A rhodium atom occupying an aluminum lattice site (Rh_{Al}) in α-Al2O3 (R-3c) (charge -1, spin 1/2, about C1 symmetry, nucleus: O with 3 Al at 1.81 to 1.94 Å and 1 Rh at 2.03 Å, 2.03 Å from the atom with the most spin, mean of 2 alike) was studied in PBEsol on HSE06 geometries, where its isotropic ¹⁷O HFCC equals -10.1 MHz, its A_dip(¹⁷O) (A∥ = A_iso + 2A_dip) equals -2.41 MHz, its nuclear quadrupole coupling constant of ¹⁷O equals 2.73 MHz and its N↑ − N↓ in the atom's Voronoi cell equals 0.011 electrons.